Calculated properties

Within PBE, an ultrathin sheet of HfTe2 (+3% equibiaxial in-plane strain) (remark: doubtful: the gap is so narrow that the bands may be crossed or inverted) is found to have a calculated smallest direct gap of 0.721 eV. Within r2SCAN, Fe3SO6 [R3] is found to have a net magnetic moment of 0.40 μB/atom. Within PET-OMat-S (machine-learned potential), CaIn2 [No. 227] is found to have a formation energy of -0.38 eV/atom. Within PBEsol, CuMnAs [No. 25] (+1% biaxial strain in (001), no Poisson relaxation) is found to have a mean distance to the nearest neighbour of 2.451 Å, a shortest distance from As to its first shell of neighbours of 2.429 Å and a longest distance from As to its first shell of neighbours of 2.647 Å. Mn6GaSnC2 [No. 123] was studied in LDA (VWN), where its density of states within about 0.2 eV of the Fermi level equals 0.798 states/eV per atom, its spin polarisation near the Fermi level equals -39.88 % and its largest spin moment on one atom equals 1.113 μB. Within PBEsol, Si3C2Ge [No. 186] is found to have a lattice constant a of 3.214 Å, a lattice constant c of 17.32 Å, a density of 3.878 g/cm³ and a mean distance to the nearest neighbour of 1.971 Å. Co3Ni2Si10 [R-3m] (-2% uniaxial strain along [1-100]) was studied in r2SCAN, where its lattice constant c equals 46.55 Å, its density equals 5.077 g/cm³, its mean distance to the nearest neighbour equals 2.271 Å, its shortest distance from Co to its first shell of neighbours equals 2.242 Å, its longest distance from Co to its first shell of neighbours equals 2.329 Å and its mean transverse strain equals 0.628 %. Within GFN1-xTB (tight binding), Ti2CN [No. 123] (biaxially strained by +1.5% in the (100) plane) is found to have a volume of 9.7 Å³/atom. Sr2HfTiO6 [No. 123] (pressurized to 3 GPa) was studied in PBEsol, where its change in volume equals -1.597 %. perovskite CsCaF3 (biaxially strained by +2% in the (001) plane) was studied in LDA, where its volume equals 17.9 Å³/atom. CaSrHf2O6 [No. 123] was studied in PBEsol, where its calculated band gap equals 3.63 eV. An ultrathin sheet of VSe2 (uniaxial strain ε_xx = +1%, x ∥ shortest lattice vector) was studied in r2SCAN (remark: not the ground state; doubtful), where its work function equals 4.99 eV. Within TPSS, L12 TiAl3 [Pm-3m] is found to have a volume of 15.5 Å³/atom. Within PBE, TiO2-B is found to have a hole mass (harmonic mean over directions) of 3.728 m_e. Experiment gives TiO2 (anatase, I41/amd) a hole mass of 0.8 m_e. Within PBEsol, t-ZrO2 (using the SnO2 cell parameters) is found to have a mean distance to the nearest neighbour of 2.054 Å and a mean distance from the Zr site to its 4 nearest neighbours of 2.054 Å. Within PBE, wurtzite GaSb [P63mc] (at 0.5 GPa) is found to have a volume of 29.7 Å³/atom. Within non-SCC DFTB (tight binding), SiO2 [No. 62] (pressurized to 8 GPa) (remark: doubtful: it includes the strain energy of another functional's geometry) is found to have an enthalpy relative to the Ibam structure of -449.0 meV/atom. Sn4S3Se5 [Cm] (+2% biaxial strain in the (100) plane) was studied in HSEsol, where its calculated band gap equals 1.05 eV. Within PBE, Mn2CoGaN [No. 123] ([100], [001] shear strain component = +6.75%) is found to have a mean distance to the nearest neighbour of 2.024 Å, a shortest distance from Ga to its first shell of neighbours of 2.584 Å and a longest distance from Ga to its first shell of neighbours of 2.764 Å. Within PBEsol, LuYO3 [No. 156] is found to have a bulk modulus of 156 GPa. Within PBE, an ultrathin sheet of HfSe2 (in-plane uniaxial ε = +0.8%, ⊥ shortest lattice translation) is found to have an electron affinity of 5.06 eV. TiSnS3Se [No. 156] was studied in LDA, where its shear modulus (Hill average) equals 27.73 GPa, its Young's modulus (Hill average) equals 68.86 GPa, its elastic constant C11 equals 148.0 GPa, its elastic constant C12 equals 36.59 GPa, its elastic constant C13 equals 16.85 GPa and its elastic constant C33 equals 41.80 GPa. Within PBE, GaAl2N3 [No. 156] is found to have a lowest optical phonon at the zone centre (negative if imaginary) of 146.2 cm⁻¹ and a mean electronic relative permittivity of 5.021. MgCuO2 [No. 67] was studied in r2SCAN, where its volume equals 9.3 Å³/atom. Within PBE, MgHgZn2Te4 [No. 115] (-2.25% [100] uniaxial strain, lateral dimensions fixed) is found to have a hole mass (harmonic mean over directions) of 0.175 m_e, an energy relative to the unstrained cell of 3.426 meV/atom and a uniaxial stress, positive in tension of -1.528 GPa. Within MACE-MPA-0 (machine-learned potential), Ge2HfTiO6 [No. 25] is found to have a volume of 13.6 Å³/atom. Within r2SCAN, Al3As2Sb [No. 8] is found to have a calculated smallest direct gap of 1.359 eV. In3GaP4 [I-43m] was studied in PBEsol, where its volume equals 19.3 Å³/atom. Sr2HfNbO6 [P4/mmm] was studied in PBE, where its bulk modulus equals 166 GPa. Within MACE-MPA-0 (machine-learned potential), Ti3Pt3GeSi2 [No. 174] is found to have a volume of 15.2 Å³/atom. Co2NiSi6 [No. 139] (-1% strain applied along the [100] axis) was studied in PBE, where its lowest optical phonon at the zone centre (negative if imaginary) equals 146.0 cm⁻¹. wurtzite CdTe [No. 186] was studied in PBE, where its elastic Debye temperature equals 159.4 K. As measured, CdTe (F-43m) has a Debye temperature of 160 K (calorimetric, limit T to 0 K).